C22H17As in P2_1
functional: r2SCAN+rVV10 shifted to the HSE06 gap
refractive index extrapolated to infinite wavelength: 2.00
optical dielectric constant: 4.00
real refractive index (589 nm): 2.23
Δn(λ → ∞): 0.456
birefringence at 589 nm: 0.867
photon energy hν at the 1 per micron onset of direct absorption: 2.64 eV

Ca2Zn2Ga in C2/m
functional: r2SCAN
elastic constant C46: 4.0 GPa

AgRhSnS4 in Imma
functional: r2SCAN shifted to the HSE06 gap
calculated absorption onset relative to the band gap: 0.39 eV
photon energy hν at the 10 per micron onset of direct absorption: 2.31 eV
direct optical absorption coefficient α at λ = 589 nm: 3.2 per μm
ideal solar cell efficiency η (thickness L = 0.5 μm, direct absorption): 17.3 %

Co5Ir in Amm2
functional: r2SCAN with spin–orbit coupling
magnetocrystalline anisotropy energy per unit volume: 2.15 MJ/m³
magnetocrystalline anisotropy (MCA): 0.18 meV per magnetic atom
magnetic anisotropy field HK: 3.3 T
magnetic hardness parameter: 1.01
theoretical (BH)_max: 524 kJ/m³
spin magnetization μ₀M: 1.62 T

TaNbCrMn in P4mm
functional: r2SCAN
unsigned on-site spin magnetic moment (Ta, w/ SOC): 0.18 μ_B
unsigned on-site spin magnetic moment (Nb, w/ SOC): 0.24 μ_B
unsigned on-site spin magnetic moment (Cr, w/ SOC): 0.97 μ_B
unsigned on-site spin magnetic moment (Mn, w/ SOC): 0.33 μ_B
total ms (with SOC): 0.72 μB per formula unit

Ca2Au2Bi in Cmmm
functional: r2SCAN+rVV10
plasma energy: 4.91 eV
rms Fermi velocity ⟨v_F²⟩^(1/2): 9.84 ×10⁵ m/s
product of resistivity and mean free path: 21.5 ×10⁻¹⁶ Ω m²
lowest Drude plasma frequency: 3.82 eV
largest principal value of ωp: 6.36 eV
ρλ along the most favorable axis: 14.3 ×10⁻¹⁶ Ω m²

CH3CoNa3O7P2 in P21/m
functional: r2SCAN+rVV10
V/N: 11.3 Å^3/atom

NaCaTaO4 in Cmcm
functional: r2SCAN shifted to the HSE06 gap
refractive index extrapolated to infinite wavelength: 1.76
optical dielectric constant: 3.10
real refractive index (589 nm): 1.78
Δn(λ → ∞): 0.047
birefringence at 589 nm: 0.049
Vd: 45

La2NiGaO6 in P2_1/c
functional: r2SCAN+U
total magnetic moment per atom: 0.10 Bohr magnetons per atom

C18H22CuN4O6 in P-1
functional: r2SCAN+rVV10
spacing between the uppermost valence band and the next one of like spin: 0.72 eV
energy offset to the valence-band maximum of the other spin channel: 0.63 eV

BaBiSe3 in C2/m
functional: r2SCAN+rVV10
electron DOS mass mde: 1.2 m_0
300 K effective density of conduction-band states NC: 3.1e+19 per cm³
energy separation to the next conduction band: 0.41 eV
mh*: 0.40 m_0
valence-band density-of-states effective mass: 1.6 m_0
effective valence band density of states (300 K): 5e+19 per cm³

Y2MgZn7 in P-4m2
functional: r2SCAN
L*: 78
CIE 1976 a* coordinate: 3
CIELAB b*: 5
CIE 1976 a,b chroma: 6

RbNaAu2Se2 in Amm2
functional: r2SCAN+rVV10 shifted to the HSE06 gap
calculated absorption onset relative to the band gap: 0.72 eV
photon energy hν at the 10 per micron onset of direct absorption: 3.25 eV
direct optical absorption coefficient α at λ = 589 nm: 0.00 per μm
ideal solar cell efficiency η (thickness L = 0.5 μm, direct absorption): 3.7 %

HoTl in Pm-3m
functional: r2SCAN
imaginary part of the interband dielectric function at 3 eV: 10
imaginary part of the interband dielectric function at 5 eV: 6.9

SrMg2Ti2O7 in Imm2
functional: r2SCAN with spin–orbit coupling
energy separation of the spin-split valence bands: 0.00 meV
CB spin splitting: 0.00 meV

ZnMnSe2 in R3m
functional: r2SCAN shifted to the HSE06 gap
refractive index extrapolated to infinite wavelength: 2.43
optical dielectric constant: 5.91
real refractive index (589 nm): 2.60
Δn(λ → ∞): 0.032
birefringence at 589 nm: 0.043
photon energy hν at the 1 per micron onset of direct absorption: 2.69 eV

Sr2MgNi4Ge3 in P-4m2
functional: r2SCAN
ratio of absorption cross-section to particle volume for a small sphere suspended in water at wavelengths of 400 to 700 nm: 28 μm²/μm³
ratio of absorption cross-section to particle volume for a small sphere suspended in water at wavelengths of 700 to 1350 nm: 6.4 μm²/μm³

M'-gadolinium tantalate
functional: r2SCAN
number of 2p electrons per oxygen atom in filled states: 4.9
normalized first moment of the occupied O 2p projected density of states about the VBM: -2.12 eV

Ag2TiSiO5 in P4/nmm
functional: r2SCAN
V/N: 12.7 Å^3/atom

Ru5Pt in Amm2
functional: r2SCAN
λ_dip (reflectance): 660 nm
reflectivity at the bottom of the spectral dip: 70 %

KLaP2Se6 in P2_1/c
functional: r2SCAN+rVV10
hole effective mass mh* at 5° from [001]: 1.6 m_0
hole effective mass along b: 3.3 m_0
effective mass of holes at 5° to the bc-plane normal: 4.6 m_0

CsAlP2Se6S in C2
functional: r2SCAN+rVV10
V/N: 27.9 Å^3/atom

Mo6GaAl in Pm-3
functional: r2SCAN
unscreened Drude plasma energy: 4.25 eV
lowest bulk plasmon energy: 21.50 eV
solar-weighted absorptance of an optically thick sample: 38 %
T_lum (film thickness 10 nm): 14 %
absorptive part ε2 of the interband dielectric function averaged from 800 to 2500 nm: 54

Nb6Mo5Pt in Immm
functional: r2SCAN
average net Bader charge per Nb atom: 0.74 e
average net Bader charge per Mo atom: -0.53 e
average net Bader charge per Pt atom: -1.78 e